First-principles data

* L21 Rh2CuSn: r2SCAN meta-GGA electrons per atom (filled shells, Rh 4d) 8.5, band centre from the Fermi level (filled shells, Rh 4d) -2.40 eV, electrons per atom (filled shells, Cu 3d) 9.7, band centre from the Fermi level (filled shells, Cu 3d) -2.32 eV, electrons per atom (filled shells, Sn 5s) 1.3, band centre from the Fermi level (filled shells, Sn 5s) -8.51 eV
* tetragonal NiAuIn4 [No. 123]: r2SCAN meta-GGA states at the Fermi level 0.35 per eV per atom